Calculated properties

| Compound | Space group | System | Theory | Remark | Result |
|---|---|---|---|---|---|
| wurtzite zinc(II) oxide | P6_3mc, #186 | Bi_Zn defect, total spin moment of 0 μB in the +3 charge state and 1 μB in the +2 charge state | DD-r2SCAN + one-dimensional multiphonon theory with HSE06 coupling | one vibration describes it poorly; other routes probably dominate; such values missed their lab check badly, and real capture can be far faster | direct multiphonon capture cross-section at 300 K (electron capture at charge +3) 2.5e-23 cm² |
| hydroxylated m-HfO2(-111) slab with 2.3 singly coordinated and 2.3 bridge-bonded OH groups per nm² of surface | - | F atom (bonded to S; 2.4 Å above the adsorbate-free surface's top heavy atom; one of 2 alike) of intact adsorbed SF4, at a coverage of 0.76/nm² | r2SCAN ΔSCF on r2SCAN+rVV10 geometries | not checked against measurements; partly dissociated, with a bond stretched by over 18%; at best metastable, as a reacted form is lower | core-level F 1s binding-energy shift (relative to F bonded to S in gaseous SF4, a mean over 2 such atoms) -1.02 eV; initial-state part of the F 1s shift (relative to F bonded to S in gaseous SF4, a mean over 2 such atoms) 0.46 eV; final-state (screening) part of the F 1s shift (relative to F bonded to S in gaseous SF4, a mean over 2 such atoms) -1.48 eV |
| amorphous oxide of In and Ga in the atomic ratio 1:1 | - | O atom (bonded to 2 In and 1 Ga; 3.15 Å from the defect) at an O vacancy holding one H (charge -1; as H on metal; the missing O was bonded to 3 In and 1 Ga; nearest metals Ga at 1.5 Å, In at 2.4 Å, In at 2.4 Å, In at 2.5 Å and Ga at 3.6 Å) | r2SCAN | such values missed their lab check; a learned potential made the glass; it may ionize in a larger cell; metals trap two of the electrons, and in HSE06 such forms are almost never as stable as charge +1 | quadrupole coupling C_Q of ¹⁷O 5.80 MHz; field-gradient asymmetry η 0.47 |
| F-43m GaAs with [Sn_As] = 1.4×10²¹ cm⁻³ (6.25% of As sites) | - | without spin-orbit coupling, periodic arrangement of neutral dopant atoms, undoped bulk r2SCAN cell dimensions | TASK on r2SCAN geometries | not checked against measurements | spectral weight kept by the unfolded band (at the Fermi surface) 59 %; share of the band on Sn (at the Fermi surface) 19 %; share of the band on the replaced atom before doping (at the Fermi surface) 4.5 % |